GGA-PBEsol gives CaPb3Se2S2 [P4/mmm] a formation energy of -0.93 eV/atom.
RPBE gives LuSi2TaO8 [I-4] (remark: doubtful: it includes the strain energy of another functional's geometry) a formation energy of -2.75 eV/atom.
GGA-PBEsol predicts that ordered Ga0.75In0.25P [R3m] has a formation energy of -0.33 eV/atom.
GGA-PBEsol predicts that InGa2As3 [Imm2] (remark: doubtful: it includes the strain energy of another functional's geometry) has a formation energy of -0.26 eV/atom.
GGA-PBEsol predicts that Ta5NbN6 [Pmm2] has a formation energy of -1.34 eV/atom.
GGA-PBE gives HfSiC2 [P3m1] (remark: doubtful: it includes the strain energy of another functional's geometry) a formation energy of -0.10 eV/atom.
r²SCAN predicts that InGa2B3N6 [P3m1] (remark: doubtful: it includes the strain energy of another functional's geometry) has a formation energy of -0.28 eV/atom.
GGA-PBE predicts that Li2AgAl [Fm-3m] has a formation energy of -0.16 eV/atom.